Relaxed structures from a DFT study of the reaction Si2H6 → SiH3* + SiH3* (dissociative adsorption) on bare Co(0001)

They can include metastable forms and reference structures, such as a clean host or a free molecule. Learned potentials proposed many of the starting structures, and made any amorphous part.

A slab (Co64H6Si2, net moment 113.7 μB), relaxed in r2SCAN+rVV10 with the first 32 atoms held:
72
Lattice="9.8533 0 0 -4.9267 8.5332 0 0 0 25" pbc="T T F"
Co 0 1.422 6
Co 2.463 1.422 6
Co 4.927 1.422 6
Co 7.39 1.422 6
Co -1.232 3.555 6
Co 1.232 3.555 6
Co 3.695 3.555 6
Co 6.158 3.555 6
Co -2.463 5.689 6
Co 0 5.689 6
Co 2.463 5.689 6
Co 4.927 5.689 6
Co -3.695 7.822 6
Co -1.232 7.822 6
Co 1.232 7.822 6
Co 3.695 7.822 6
Co 1.232 0.711 8.001
Co 3.695 0.711 8.001
Co 6.158 0.711 8.001
Co 8.622 0.711 8.001
Co 0 2.844 8.001
Co 2.463 2.844 8.001
Co 4.927 2.844 8.001
Co 7.39 2.844 8.001
Co -1.232 4.978 8.001
Co 1.232 4.978 8.001
Co 3.695 4.978 8.001
Co 6.158 4.978 8.001
Co -2.463 7.111 8.001
Co 0 7.111 8.001
Co 2.463 7.111 8.001
Co 4.927 7.111 8.001
Co 7.385 1.432 10.044
Co 2.46 5.699 10.043
Co 0 1.426 10.057
Co 2.46 1.408 10.093
Co 4.918 1.425 10.059
Co -1.234 3.566 10.057
Co 1.227 3.561 10.054
Co 3.692 3.561 10.053
Co 6.151 3.567 10.058
Co -2.468 5.693 10.116
Co -0.015 5.699 10.055
Co 4.934 5.699 10.055
Co -3.693 7.837 10.082
Co -1.243 7.837 10.085
Co 1.223 7.827 10.056
Co 3.695 7.827 10.055
Co 6.17 0.706 11.97
Co 8.602 0.706 11.967
Co 4.917 2.849 11.977
Co 7.386 2.84 11.952
Co 0.005 2.851 11.975
Co 2.461 2.883 11.971
Co 1.25 4.99 11.965
Co 3.674 4.989 11.966
Co 0 7.106 11.98
Co 2.461 7.114 11.967
Co 4.921 7.107 11.98
Co 1.17 0.765 12.061
Co 3.75 0.762 12.068
Co -1.163 4.938 12.063
Co 6.086 4.938 12.068
Co -2.466 7.132 12.087
H 1.092 1.089 13.639
H -1.113 4.619 13.642
H 3.817 1.057 13.658
H 6.045 4.636 13.652
Si 2.448 0.05 13.774
Si -2.457 5.668 13.762
H -2.454 5.712 15.246
H 2.435 0.01 15.257

A slab (Co64H6Si2, net moment 113.7 μB), relaxed in r2SCAN+rVV10 with the first 32 atoms held:
72
Lattice="9.8533 0 0 -4.9267 8.5332 0 0 0 25" pbc="T T F"
Co 0 1.422 6
Co 2.463 1.422 6
Co 4.927 1.422 6
Co 7.39 1.422 6
Co -1.232 3.556 6
Co 1.232 3.556 6
Co 3.695 3.556 6
Co 6.158 3.556 6
Co -2.463 5.689 6
Co 0 5.689 6
Co 2.463 5.689 6
Co 4.927 5.689 6
Co -3.695 7.822 6
Co -1.232 7.822 6
Co 1.232 7.822 6
Co 3.695 7.822 6
Co 1.232 0.711 8.001
Co 3.695 0.711 8.001
Co 6.158 0.711 8.001
Co 8.622 0.711 8.001
Co 0 2.844 8.001
Co 2.463 2.844 8.001
Co 4.927 2.844 8.001
Co 7.39 2.844 8.001
Co -1.232 4.978 8.001
Co 1.232 4.978 8.001
Co 3.695 4.978 8.001
Co 6.158 4.978 8.001
Co -2.463 7.111 8.001
Co 0 7.111 8.001
Co 2.463 7.111 8.001
Co 4.927 7.111 8.001
Co 7.379 1.422 10.044
Co 1.221 3.554 10.043
Co -0.003 1.42 10.055
Co 2.459 1.411 10.054
Co 4.913 1.422 10.059
Co -1.239 3.561 10.056
Co 3.688 3.555 10.053
Co 6.152 3.563 10.057
Co -2.482 5.691 10.084
Co -0.016 5.697 10.054
Co 2.456 5.69 10.053
Co 4.937 5.699 10.093
Co -3.706 7.812 10.083
Co -1.238 7.824 10.117
Co 1.221 7.819 10.057
Co 3.693 7.821 10.056
Co 1.232 0.719 11.979
Co 6.161 0.717 11.953
Co 8.617 0.731 11.967
Co -0.004 2.845 11.969
Co 4.917 2.85 11.975
Co 7.401 2.837 11.969
Co 2.443 2.857 11.966
Co -1.228 4.98 11.981
Co 1.229 4.957 11.965
Co 3.659 4.96 11.971
Co 2.461 7.105 11.973
Co 3.693 0.792 12.07
Co 6.141 4.903 12.068
Co -2.483 7.101 12.088
Co 0.069 7.074 12.064
Co 4.85 7.137 12.062
H 4.533 7.044 13.642
H 0.373 7.188 13.641
H 3.915 0.977 13.659
H 5.909 4.69 13.652
Si 6.109 6.384 13.774
Si -1.212 7.824 13.764
H -1.251 7.787 15.247
H 6.142 6.41 15.257

A slab (Co64H6Si2, net moment 113.9 μB), relaxed in r2SCAN+rVV10 with the first 32 atoms held:
72
Lattice="9.8533 0 0 -4.9267 8.5332 0 0 0 25" pbc="T T F"
Co 0 1.422 6
Co 2.463 1.422 6
Co 4.927 1.422 6
Co 7.39 1.422 6
Co -1.232 3.555 6
Co 1.232 3.555 6
Co 3.695 3.555 6
Co 6.158 3.555 6
Co -2.463 5.689 6
Co 0 5.689 6
Co 2.463 5.689 6
Co 4.927 5.689 6
Co -3.695 7.822 6
Co -1.232 7.822 6
Co 1.232 7.822 6
Co 3.695 7.822 6
Co 1.232 0.711 8.001
Co 3.695 0.711 8.001
Co 6.158 0.711 8.001
Co 8.622 0.711 8.001
Co 0 2.844 8.001
Co 2.463 2.844 8.001
Co 4.927 2.844 8.001
Co 7.39 2.844 8.001
Co -1.232 4.978 8.001
Co 1.232 4.978 8.001
Co 3.695 4.978 8.001
Co 6.158 4.978 8.001
Co -2.463 7.111 8.001
Co 0 7.111 8.001
Co 2.463 7.111 8.001
Co 4.927 7.111 8.001
Co 2.458 1.424 10.049
Co 4.914 1.418 10.038
Co 1.229 3.556 10.044
Co 3.692 3.557 10.048
Co 6.157 3.55 10.049
Co 4.923 5.687 10.045
Co -0.02 1.418 10.056
Co 7.396 1.416 10.073
Co -1.238 3.571 10.068
Co -2.453 5.699 10.105
Co -0.019 5.69 10.083
Co 2.453 5.699 10.064
Co -3.688 7.819 10.06
Co -1.237 7.813 10.084
Co 1.245 7.812 10.062
Co 3.679 7.832 10.099
Co 1.237 0.737 11.96
Co 3.698 0.724 11.987
Co 6.118 0.721 11.988
Co 0.018 2.849 11.963
Co 2.464 2.847 11.968
Co 4.92 2.827 11.965
Co 7.365 2.836 11.99
Co 1.223 4.966 11.981
Co 3.694 4.961 11.965
Co 6.132 4.955 11.966
Co 4.932 7.095 11.96
Co 8.665 0.747 12.084
Co -1.231 4.91 12.098
Co 2.462 7.046 12.075
Co 0.011 7.139 12.052
Co -2.519 7.152 12.083
H 8.861 0.64 13.713
H -1.497 4.751 13.708
H 2.694 6.925 13.703
H -2.8 7.024 13.695
Si 7.309 0.026 13.764
Si -1.244 6.406 13.784
H 7.063 0.155 15.221
H -1.03 6.539 15.247

A slab (Co64H6Si2, net moment 113.7 μB), relaxed in r2SCAN+rVV10 with the first 32 atoms held:
72
Lattice="9.8533 0 0 -4.9267 8.5332 0 0 0 25" pbc="T T F"
Co 0 1.422 6
Co 2.463 1.422 6
Co 4.927 1.422 6
Co 7.39 1.422 6
Co -1.232 3.555 6
Co 1.232 3.555 6
Co 3.695 3.555 6
Co 6.158 3.555 6
Co -2.463 5.689 6
Co 0 5.689 6
Co 2.463 5.689 6
Co 4.927 5.689 6
Co -3.695 7.822 6
Co -1.232 7.822 6
Co 1.232 7.822 6
Co 3.695 7.822 6
Co 1.232 0.711 8.001
Co 3.695 0.711 8.001
Co 6.158 0.711 8.001
Co 8.622 0.711 8.001
Co 0 2.844 8.001
Co 2.463 2.844 8.001
Co 4.927 2.844 8.001
Co 7.39 2.844 8.001
Co -1.232 4.978 8.001
Co 1.232 4.978 8.001
Co 3.695 4.978 8.001
Co 6.158 4.978 8.001
Co -2.463 7.111 8.001
Co 0 7.111 8.001
Co 2.463 7.111 8.001
Co 4.927 7.111 8.001
Co 1.236 3.547 10.045
Co 2.468 5.678 10.037
Co 0.001 1.41 10.06
Co 2.462 1.411 10.052
Co 4.927 1.419 10.063
Co 7.391 1.414 10.056
Co -1.232 3.552 10.055
Co 3.699 3.554 10.054
Co 6.156 3.556 10.052
Co -2.468 5.683 10.055
Co 0 5.691 10.061
Co 4.927 5.709 10.058
Co -3.701 7.814 10.139
Co -1.238 7.821 10.058
Co 1.227 7.822 10.051
Co 3.707 7.821 10.119
Co 3.707 0.704 11.974
Co 6.149 0.684 11.981
Co 1.257 0.79 12.04
Co 8.6 0.795 12.041
Co 4.93 2.833 11.971
Co 0.003 2.885 11.962
Co 2.472 2.866 11.961
Co 7.386 2.871 11.961
Co -1.225 4.972 11.997
Co 1.244 4.977 11.965
Co 3.669 4.967 11.984
Co 6.17 4.962 11.981
Co 0.014 7.101 12.019
Co 2.405 7.086 11.992
Co -2.406 7.09 12.066
Co 4.921 7.034 12.251
H 4.923 5.576 13.046
H -1.232 6.391 13.032
H 8.417 1.018 13.682
H 1.357 1.052 13.676
Si -3.619 7.933 13.813
Si 3.519 7.899 13.798
H -3.264 7.798 15.249
H 3.189 7.759 15.239

A slab (Co64H6Si2, net moment 113.9 μB), relaxed in r2SCAN+rVV10 with the first 32 atoms held:
72
Lattice="9.8533 0 0 -4.9267 8.5332 0 0 0 25" pbc="T T F"
Co 0 1.422 6
Co 2.463 1.422 6
Co 4.927 1.422 6
Co 7.39 1.422 6
Co -1.232 3.555 6
Co 1.232 3.555 6
Co 3.695 3.555 6
Co 6.158 3.555 6
Co -2.463 5.689 6
Co 0 5.689 6
Co 2.463 5.689 6
Co 4.927 5.689 6
Co -3.695 7.822 6
Co -1.232 7.822 6
Co 1.232 7.822 6
Co 3.695 7.822 6
Co 1.232 0.711 8.001
Co 3.695 0.711 8.001
Co 6.158 0.711 8.001
Co 8.622 0.711 8.001
Co 0 2.844 8.001
Co 2.463 2.844 8.001
Co 4.927 2.844 8.001
Co 7.39 2.844 8.001
Co -1.232 4.978 8.001
Co 1.232 4.978 8.001
Co 3.695 4.978 8.001
Co 6.158 4.978 8.001
Co -2.463 7.111 8.001
Co 0 7.111 8.001
Co 2.463 7.111 8.001
Co 4.927 7.111 8.001
Co 7.391 1.416 10.036
Co 6.158 3.566 10.047
Co 3.7 7.827 10.05
Co 0 1.432 10.065
Co 2.466 1.421 10.057
Co 4.923 1.433 10.071
Co -1.225 3.553 10.083
Co 1.229 3.556 10.054
Co 3.695 3.563 10.052
Co -2.47 5.696 10.083
Co -0.003 5.702 10.075
Co 2.469 5.69 10.062
Co 4.934 5.688 10.07
Co -3.693 7.824 10.053
Co -1.219 7.806 10.096
Co 1.224 7.818 10.059
Co 1.232 0.709 11.996
Co 3.695 0.736 12.009
Co 6.154 0.729 11.963
Co 8.607 0.72 11.969
Co 2.484 2.849 11.96
Co 4.93 2.847 12.012
Co 7.353 2.804 11.996
Co -1.257 4.981 12.027
Co 1.249 4.968 11.962
Co 3.699 4.984 12.006
Co 2.489 7.115 11.967
Co 4.931 7.117 11.969
Co 0.073 2.809 12.059
Co 6.164 4.976 12.061
Co -2.483 7.132 12.073
Co 0.081 7.137 12.084
H 4.9 4.273 13.007
H -2.537 8.493 13.027
H 0.262 2.754 13.68
Si -1.226 3.54 13.737
H 0.253 7.157 13.717
Si -1.194 6.319 13.774
H -1.455 3.416 15.2
H -1.428 6.457 15.235

A slab (Co64H6Si2, net moment 114.2 μB), relaxed in r2SCAN+rVV10 with the first 32 atoms held:
72
Lattice="9.8533 0 0 -4.9267 8.5332 0 0 0 25" pbc="T T F"
Co 0 1.422 6
Co 2.463 1.422 6
Co 4.927 1.422 6
Co 7.39 1.422 6
Co -1.232 3.555 6
Co 1.232 3.555 6
Co 3.695 3.555 6
Co 6.158 3.555 6
Co -2.463 5.689 6
Co 0 5.689 6
Co 2.463 5.689 6
Co 4.927 5.689 6
Co -3.695 7.822 6
Co -1.232 7.822 6
Co 1.232 7.822 6
Co 3.695 7.822 6
Co 1.232 0.711 8.001
Co 3.695 0.711 8.001
Co 6.158 0.711 8.001
Co 8.622 0.711 8.001
Co 0 2.844 8.001
Co 2.463 2.844 8.001
Co 4.927 2.844 8.001
Co 7.39 2.844 8.001
Co -1.232 4.978 8.001
Co 1.232 4.978 8.001
Co 3.695 4.978 8.001
Co 6.158 4.978 8.001
Co -2.463 7.111 8.001
Co 0 7.111 8.001
Co 2.463 7.111 8.001
Co 4.927 7.111 8.001
Co 2.463 5.696 10.05
Co -0.005 1.425 10.059
Co 2.459 1.419 10.06
Co 4.924 1.423 10.054
Co 7.386 1.422 10.057
Co -1.234 3.559 10.057
Co 1.229 3.56 10.057
Co 3.694 3.56 10.056
Co 6.154 3.569 10.068
Co -2.466 5.689 10.131
Co -0.009 5.692 10.061
Co 4.939 5.694 10.08
Co -3.7 7.824 10.052
Co -1.237 7.818 10.061
Co 1.225 7.822 10.065
Co 3.696 7.82 10.067
Co 1.229 0.739 12.001
Co 3.699 0.72 11.981
Co 6.148 0.705 11.982
Co 8.61 0.717 11.979
Co 0.018 2.833 11.976
Co 2.465 2.842 11.973
Co 4.909 2.833 11.98
Co 7.387 2.833 11.962
Co 1.257 4.98 11.971
Co 3.686 4.983 11.974
Co -0.02 7.119 11.987
Co 2.461 7.113 11.978
Co 4.92 7.128 12.014
Co -1.156 4.932 12.058
Co 6.107 4.929 12.098
Co -2.472 7.165 12.07
H -3.648 7.887 13.047
H -1.117 4.569 13.656
H 6.134 4.75 13.754
Si -2.36 5.695 13.786
Si -2.255 6.305 16.031
H -0.989 7.047 16.25
H -3.416 7.181 16.323
H -2.297 5.112 16.913

A slab (Co64H6Si2, net moment 113.7 μB), relaxed in r2SCAN+rVV10 with the first 32 atoms held:
72
Lattice="9.8533 0 0 -4.9267 8.5332 0 0 0 25" pbc="T T F"
Co 0 1.422 6
Co 2.463 1.422 6
Co 4.927 1.422 6
Co 7.39 1.422 6
Co -1.232 3.556 6
Co 1.232 3.556 6
Co 3.695 3.556 6
Co 6.158 3.556 6
Co -2.463 5.689 6
Co 0 5.689 6
Co 2.463 5.689 6
Co 4.927 5.689 6
Co -3.695 7.822 6
Co -1.232 7.822 6
Co 1.232 7.822 6
Co 3.695 7.822 6
Co 1.232 0.711 8.001
Co 3.695 0.711 8.001
Co 6.158 0.711 8.001
Co 8.622 0.711 8.001
Co 0 2.844 8.001
Co 2.463 2.844 8.001
Co 4.927 2.844 8.001
Co 7.39 2.844 8.001
Co -1.232 4.978 8.001
Co 1.232 4.978 8.001
Co 3.695 4.978 8.001
Co 6.158 4.978 8.001
Co -2.463 7.111 8.001
Co 0 7.111 8.001
Co 2.463 7.111 8.001
Co 4.927 7.111 8.001
Co 7.385 1.432 10.044
Co 2.459 5.699 10.043
Co 0 1.424 10.055
Co 2.46 1.408 10.094
Co 4.917 1.424 10.058
Co -1.234 3.566 10.057
Co 1.227 3.561 10.053
Co 3.692 3.561 10.053
Co 6.151 3.567 10.058
Co -2.468 5.693 10.117
Co -0.016 5.698 10.054
Co 4.934 5.698 10.054
Co -3.692 7.836 10.082
Co -1.243 7.837 10.085
Co 1.223 7.826 10.057
Co 3.695 7.826 10.055
Co 6.17 0.705 11.969
Co 8.602 0.705 11.966
Co 4.917 2.849 11.974
Co 7.386 2.839 11.952
Co 0.004 2.85 11.972
Co 2.461 2.884 11.971
Co 1.248 4.989 11.965
Co 3.674 4.989 11.965
Co 0.001 7.107 11.98
Co 2.461 7.114 11.968
Co 4.92 7.106 11.98
Co 1.17 0.765 12.061
Co 3.751 0.762 12.069
Co -1.165 4.937 12.064
Co 6.087 4.937 12.069
Co -2.466 7.133 12.088
H 1.094 1.089 13.641
H -1.111 4.625 13.644
H 3.815 1.061 13.658
H 6.041 4.638 13.654
Si 2.449 0.05 13.775
Si -2.458 5.67 13.763
H -2.456 5.724 15.246
H 2.435 0.005 15.258
